At the r²SCAN level, the (001) surface plane of CaAu4Al8Si (P4mm, no. 99) (top layer half a plane of Ca, then Au) shows a work function of 2.54 eV. At the r²SCAN level, the (010) surface plane of La2NiIrZn4 (Amm2, no. 38) (top layer La2NiIrZn4, then La2NiIrZn4) shows a work function of 3.42 eV. According to r²SCAN, the (010) surface plane of Ca2RhCuGa (Imm2, no. 44) (top layer Ca, then RhCuGa) has a work function of 2.14 eV. At the r²SCAN level, the (010) surface plane of La3Pd5Si (Imma, no. 74) (top layer half a plane of Pd, then La) shows a work function of 3.26 eV. According to r²SCAN, the (11-21) surface of YMgAg (P-62m) (ending in half a plane of MgAg over 2 Ag) has a work function of 3.54 eV. According to r²SCAN, the (101) surface plane of HfTaSn (I4/mmm, no. 139) (top layer half a plane of Sn, then Hf) has a work function of 4.23 eV. According to r²SCAN, the (0001) surface of Mg5Pd2 (P63/mmc) (ending in 3 Mg over Mg3Pd4) has a work function of 3.32 eV. According to r²SCAN, the (111) surface plane of L21 Ni2TaAl (top layer half a plane of Al, then Ni) has a work function of 4.62 eV.